Computed values

DFT (LDA) gives tetragonal RbMgAgTe2 (I-4m2, #119) (-0.5% uniaxial strain along [001]) an energy relative to the unstrained cell of 0.094 meV/atom and a uniaxial stress, positive in tension of -0.180 GPa.
DFT-PBEsol predicts that monoclinic ordered Sc0.75Ga0.25N (C2/m, #12) has a lowest optical phonon at the zone centre (negative if imaginary) of 110.5 cm⁻¹, a mean lattice thermal conductivity at 300 K of 6.955 W/(m K) and a mean lattice thermal conductivity at 300 K with a single isotope of each element of 6.967 W/(m K).
DFT-PBEsol predicts that rhombohedral SbGa3P3As (R3m, #160) has a density of states within about 0.2 eV of the Fermi level of 0.336 states/eV per atom.
DFT-HSE06 predicts that tetragonal Ba2Mg2As2O (I4/mmm, #139) has a computed band gap of 0.91 eV.